tetragonal (P42/nmc) Hf0.5Zr0.5O2 co-doped with 6.25 at.% Al and 6.25 at.% Ta (cation basis), zero pressure, one Hf14Zr14Al2Ta2O64 SQS / r²SCAN (remark: not checked against measurements; the tetragonal cell is distorted, and is tetragonal only on average) / smallest pseudocubic lattice constant 5.057 angstrom / intermediate edge length of the pseudocubic cell 5.089 angstrom / long-axis lattice parameter of the pseudocubic cell 5.261 angstrom
non-polar orthorhombic (Pbcn) HfO2, clamped to the polar phase's (011) plane at +2% biaxial strain, in its own lowest orientation / GGA-PBEsol (remark: not checked against measurements) / smallest pseudocubic lattice constant 4.829 angstrom / intermediate edge length of the pseudocubic cell 5.333 angstrom / long-axis lattice parameter of the pseudocubic cell 5.616 angstrom
tetragonal (P42/nmc) Hf0.5Zr0.5O2 with Be on 3.12% of the cation sites and compensating vacancies on 1.56% of the O sites, clamped to the polar phase's (111) plane at -2% biaxial strain, in its own lowest orientation, one quasi-random Zr16Hf15BeO63 cell / DFT-LDA (remark: not checked against measurements; the tetragonal cell is distorted, and is tetragonal only on average) / smallest pseudocubic lattice constant 5.022 angstrom / intermediate edge length of the pseudocubic cell 5.033 angstrom / long-axis lattice parameter of the pseudocubic cell 5.113 angstrom
Ce-doped tetragonal ZrO2 (P42/nmc) with 6.25% of the cation sites substituted, in-plane lattice fixed to the polar phase's (001) plane at -1% biaxial strain, most stable orientation of this phase, one Zr30Ce2O64 special quasirandom structure / GGA-PBEsol (remark: not checked against measurements) / smallest pseudocubic lattice constant 5.026 angstrom / intermediate edge length of the pseudocubic cell 5.107 angstrom / long-axis lattice parameter of the pseudocubic cell 5.221 angstrom
vacancy-compensated Yb-doped ZrO2 (monoclinic, P21/c) with 6.25% Yb on cation sites and 1.56% vacancies on O sites, zero pressure, one Zr30Yb2O63 SQS / DFT-LDA (remark: not checked against measurements) / smallest pseudocubic lattice constant 5.103 angstrom / intermediate edge length of the pseudocubic cell 5.188 angstrom / long-axis lattice parameter of the pseudocubic cell 5.253 angstrom
P42/nmc HfO2 containing 1.56% uncompensated V_O per O site, pseudomorphic to the polar phase's (001) plane biaxially strained by 0%, adopting its own minimum-energy orientation, Hf32O63 cell / GGA-PBEsol (remark: not checked against measurements) / smallest pseudocubic lattice constant 5.017 angstrom / intermediate edge length of the pseudocubic cell 5.040 angstrom / long-axis lattice parameter of the pseudocubic cell 5.227 angstrom
vacancy-compensated antipolar Pbca-HfO2 (3.12 cation% Al, 3.12 cation% Gd, 1.56% of O sites vacant), zero pressure, one Hf30AlGdO63 SQS / r2SCAN+rVV10 (remark: not checked against measurements) / smallest pseudocubic lattice constant 4.999 angstrom / intermediate edge length of the pseudocubic cell 5.061 angstrom / long-axis lattice parameter of the pseudocubic cell 5.216 angstrom
(Al, Nb) co-doped monoclinic HfO2 (P21/c) with 6.25% Al and 6.25% Nb on the cation sites, in-plane lattice fixed to the polar phase's (001) plane at 0% biaxial strain, most stable orientation of this phase, one Hf28Al2Nb2O64 special quasirandom structure / r2SCAN+rVV10 (remark: not checked against measurements) / smallest pseudocubic lattice constant 4.979 angstrom / intermediate edge length of the pseudocubic cell 5.218 angstrom / long-axis lattice parameter of the pseudocubic cell 5.235 angstrom